Cd₇Al₃ (#12) by DFT (LDA) (remark: doubtful: the k-mesh, or the interpolation on it, may be too coarse) → density of states within about 0.2 eV of the Fermi energy 0.342 states/eV per atom
TiIr (#123), +3.6% shear deformation between [001] and [100] by DFT (LDA) → density of states within about 0.2 eV of the Fermi energy 0.979 states/eV per atom, mean Fermi velocity ⟨vF⟩ 4.418 10⁵ m/s, energy relative to the unstrained structure 4.431 meV atom⁻¹, shear stress 2.895 GPa
In2Te3 (P3m1) by DFT (LDA) → density of states within about 0.2 eV of the Fermi energy 0.387 states/eV per atom
V₅Ta (#189) by WC → density of states within about 0.2 eV of the Fermi energy 1.630 states/eV per atom
Nb₄Mn (#87), with the lattice vectors of V₄Mn by DFT-PBEsol → density of states within about 0.2 eV of the Fermi energy 0.610 states/eV per atom
HgCu₄S₅ (#82) by revTPSS → density of states within about 0.2 eV of the Fermi energy 0.730 states/eV per atom
Ga₂B₂As₃Sb (#156), under biaxial strain of -2% in the (101̄0) plane by DFT (r2SCAN) → density of states within about 0.2 eV of the Fermi energy 0.130 states/eV per atom, energy relative to the unstrained structure 9.194 meV atom⁻¹, average in-plane stress (σxx + σyy)/2 (tensile > 0) -3.990 GPa
TiNiSi₄ (#22), with the lattice vectors of TiNiGe₄ by hybrid DFT (HSE06) → density of states within about 0.2 eV of the Fermi energy 0.393 states/eV per atom
URuGa₅ (#123) by PBEsol+SOC (remark: not the ground state) → density of states within about 0.2 eV of the Fermi energy 0.911 states/eV per atom, maximum absolute site-resolved orbital moment m_orb 0.915 μ_B
Au₄CuBi₄ (#121) by hybrid DFT (HSE06) → density of states within about 0.2 eV of the Fermi energy 0.405 states/eV per atom
Zr₄Mo₂C₃ (#156), with the lattice vectors of Ta₄Mo₂C₃ by SCAN → density of states within about 0.2 eV of the Fermi energy 0.914 states/eV per atom
Zn₂Pd₆B (#225) by rVV10 → density of states within about 0.2 eV of the Fermi energy 0.503 states/eV per atom
CrV3P4 (Pm) by r2SCAN+rVV10 → density of states within about 0.2 eV of the Fermi energy 0.514 states/eV per atom
TiAuB (#164) by TPSS → density of states within about 0.2 eV of the Fermi energy 0.418 states/eV per atom
Fe₇Al (#225), with the lattice vectors of Ni₇Al by OFR2 → density of states within about 0.2 eV of the Fermi energy 1.149 states/eV per atom, spin polarization around the Fermi energy 0.47 %, highest spin magnetic moment among all atomic sites 2.179 μ_B
UCo4Ga (F-43m) by DFT (LDA) → density of states within about 0.2 eV of the Fermi energy 1.158 states/eV per atom